(001) surface of Bi-containing Si at +2.5% strain and a relative Br chemical potential of −0.5 eV by DFT (r2SCAN) → excess surface free energy per unit area 0.806 J/m^2, Δμ at which the surface clears -1.11 eV, mean surface stress ⟨f⟩ 0.0841 N/m, chemical-potential margin to the nearest phase boundary 0.58 eV, ΔE_seg -1.99 eV